Formula & Space group & Method & Remark & Result \\
\hline
Zr2GaAl3 & R-3m & r2SCAN & metallic, and in good metals electrons carry most of the heat & K/G 1.21; compressional wave velocity 6.97 km/s; v$_{t}$ 4.37 km/s; average sound velocity 4.81 km/s; Debye temperature 554 K; theoretical minimum κ$_{L}$ 1.3 W/(m K) \\
Tl$_{3}$In$_{2}$Br$_{6}$ & C2/m, no. 12 & r2SCAN+rVV10 & - & Br 4p orbital occupancy per atom 5.3; DOS-weighted average of E − E$_{F}$ over occupied Br 4p states -3.62 eV \\
C$_{23}$H$_{15}$NO & P$\bar{1}$, no. 2 & r2SCAN+rVV10 & - & absolute value of eQV_zz/h at the nitrogen nucleus 5.15 MHz; highest pure quadrupole resonance frequency of nitrogen 4.44 MHz \\
C4H7GaO8 & Ibam & r2SCAN+rVV10 & - & volume per atom 9 Å³ per atom \\
SrIr$_{2}$Zn$_{3}$ & P6/mmm, no. 191 & r2SCAN & - & ⟨V$_{Bader}$⟩(Sr) 17.4 Å^3; ⟨V$_{Bader}$⟩(Ir) 22.9 Å^3; ⟨V$_{Bader}$⟩(Zn) 14.6 Å^3 \\
C$_{3}$H$_{8}$N$_{2}$S$_{2}$ & P2$_{1}$/c, no. 14 & r2SCAN+rVV10 & - & ⟨V$_{Bader}$⟩(C) 8.2 Å^3; ⟨V$_{Bader}$⟩(H) 4.6 Å^3; ⟨V$_{Bader}$⟩(N) 12.7 Å^3; ⟨V$_{Bader}$⟩(S) 31.1 Å^3 \\
Pt2AuS4 & P2/m & HSE06 & - & theoretical band gap 0.9 eV \\
Y$_{2}$AgTe & Cmcm, no. 63 & r2SCAN+rVV10 & - & volume-normalized absorption cross section of a small nanosphere in water (400–700 nm) 25 μm²/μm³; volume-normalized absorption cross section of a small nanosphere in water (700–1350 nm) 9.3 μm²/μm³ \\
Ba$_{7}$Ta$_{3}$O$_{15}$ & P1, no. 1 & r2SCAN & - & effective electron mass at 4° to the a direction 9.3 m0 \\
SrRhPtGe$_{2}$ & I$\bar{4}$m2, no. 119 & r2SCAN & - & reflectance at 450 nm 40 %; reflectance at 550 nm 44 %; reflectance at 633 nm 49 %; reflectance at 650 nm 51 % \\
Y$_{2}$SnCl$_{8}$ & C2/m, no. 12 & r2SCAN+rVV10 & - & distance to the convex hull 57 meV atom⁻¹; cohesive energy of the solid 4.30 eV per atom; mass density 3.43 g/cm³; formation energy with SOC -2.240 eV per atom \\
Cu3NiF6 & C2/m & r2SCAN+U & - & mean atoms-in-molecules (AIM) charge on Cu 0.97 e; mean atoms-in-molecules (AIM) charge on Ni 1.50 e; mean atoms-in-molecules (AIM) charge on F -0.73 e \\
RbAgPdF$_{5}$ & Imma, no. 74 & r2SCAN & - & Rb 4p orbital occupancy per atom 6.0; DOS-weighted average of E − E$_{F}$ over occupied Rb 4p states -8.95 eV; Ag 4d orbital occupancy per atom 9.5; DOS-weighted average of E − E$_{F}$ over occupied Ag 4d states -2.37 eV; Pd 4d orbital occupancy per atom 8.2; DOS-weighted average of E − E$_{F}$ over occupied Pd 4d states -2.17 eV \\
Li$_{4}$AlSbO$_{6}$ & C2, no. 5 & r2SCAN & - & O 2p orbital occupancy per atom 5.2; barycentre of the filled part of the O 2p band referenced to the valence band edge E$_{v}$ -1.91 eV \\
CaMnIrP2 & I-4m2 & r2SCAN & - & Mn 3d orbital occupancy per atom 5.8; DOS-weighted average of E − E$_{F}$ over occupied Mn 3d states -2.95 eV; Ir 5d orbital occupancy per atom 8.2; DOS-weighted average of E − E$_{F}$ over occupied Ir 5d states -3.76 eV; P 3p orbital occupancy per atom 3.9; DOS-weighted average of E − E$_{F}$ over occupied P 3p states -5.23 eV \\
CaSeO$_{4}$ & P6$_{4}$22, no. 181 & r2SCAN & - & mean atoms-in-molecules (AIM) charge on Ca 1.69 e; mean atoms-in-molecules (AIM) charge on Se 2.99 e; mean atoms-in-molecules (AIM) charge on O -1.17 e \\
ZrTiN & Pmmn, no. 59 & r2SCAN & - & volume-normalized absorption cross section of a small nanosphere in water (400–700 nm) 17 μm²/μm³; volume-normalized absorption cross section of a small nanosphere in water (700–1350 nm) 5.5 μm²/μm³ \\
TlAg(CO$_{3}$)$_{2}$ & R$\bar{3}$, no. 148 & r2SCAN & - & Tl 6s orbital occupancy per atom 0.8; barycentre of the filled part of the Tl 6s band referenced to the valence band edge E$_{v}$ -6.95 eV; Tl 6p orbital occupancy per atom 0.8; barycentre of the filled part of the Tl 6p band referenced to the valence band edge E$_{v}$ -6.17 eV; Ag 4d orbital occupancy per atom 9.9; barycentre of the filled part of the Ag 4d band referenced to the valence band edge E$_{v}$ -1.07 eV \\
Mg2VRh5B2 & P4/mbm & r2SCAN & - & net spin moment 0.0 μB per atom \\
BaIrGa$_{6}$ & P4/mmm, no. 123 & r2SCAN & - & shear modulus μ 37.2 GPa; Young's modulus E 96.4 GPa; Poisson's ratio (μ) 0.30; mass density 7.77 g/cm³; modulus of hydrostatic compression 78.7 GPa; A$_{U}$ 0.07 \\
Y$_{4}$N$_{2}$S$_{3}$ & C2/c, no. 15 & r2SCAN & - & distance to the convex hull 44 meV atom⁻¹; cohesive energy of the solid 6.08 eV per atom; mass density 4.44 g/cm³ \\
NiPtBi$_{4}$ & P2$_{1}$/c, no. 14 & r2SCAN+rVV10 & - & width of the hyperbolic frequency range 0.00 eV; interband ε$_{2}$ averaged over 800–2500 nm 62 \\
TiRhIn$_{5}$ & P4/mmm, no. 123 & r2SCAN & - & Ti 3d partial density of states at the Fermi level per eV per Ti atom 1.70; Rh 4d partial density of states at the Fermi level per eV per Rh atom 0.34; In 5s partial density of states at the Fermi level per eV per In atom 0.052; In 5p partial density of states at the Fermi level per eV per In atom 0.20 \\
Sc$_{4}$Cr$_{2}$Ga$_{3}$C$_{3}$ & C2/c, no. 15 & r2SCAN & - & net spin moment 0.0 μB per atom \\
La$_{6}$PTe$_{3}$S$_{2}$ & C2/m, no. 12 & r2SCAN+rVV10 & - & N(E$_{F}$) including spin-orbit coupling 0.38 per eV per atom \\
Ag$_{2}$SnTe$_{2}$S & Cmc2$_{1}$, no. 36 & r2SCAN+rVV10 shifted to the HSE06 gap & - & refractive index at 589 nm for light polarized along a 3.04; index of refraction along b at a wavelength of 589 nm 3.01; refractive index for 589 nm light polarised parallel to the c-axis 3.35 \\
CuAs$_{2}$Te & C2/m, no. 12 & r2SCAN & - & E$_{form}$ 0.1 eV per atom \\
P4N4Br8 & P42/n & r2SCAN+SOC & - & SOC-induced valence-band spin splitting 0.00 meV; spin-splitting parameter α of the valence band 0.00 eV Å; energy separation of the spin-split conduction bands 0.00 meV; linear spin-splitting coefficient of the conduction band 0.00 eV Å \\
IrSb2 & P21/c & r2SCAN & - & E$_{form}$ -0.4 eV per atom \\
Rb$_{2}$K$_{2}$Sb$_{2}$O$_{5}$ & Cm, no. 8 & r2SCAN & - & mean atoms-in-molecules (AIM) charge on Rb 0.83 e; mean atoms-in-molecules (AIM) charge on K 0.85 e; mean atoms-in-molecules (AIM) charge on Sb 1.68 e; mean atoms-in-molecules (AIM) charge on O -1.34 e \\
Ba$_{4}$GdPt$_{3}$O$_{12}$ & C2/m, no. 12 & r2SCAN & - & Pt 5d orbital occupancy per atom 7.6; DOS-weighted average of E − E$_{F}$ over occupied Pt 5d states -4.04 eV; O 2p orbital occupancy per atom 5.0; DOS-weighted average of E − E$_{F}$ over occupied O 2p states -2.99 eV \\
TiVGeN & P$\bar{3}$m1, no. 164 & r2SCAN & - & E$_{form}$ -1.0 eV per atom \\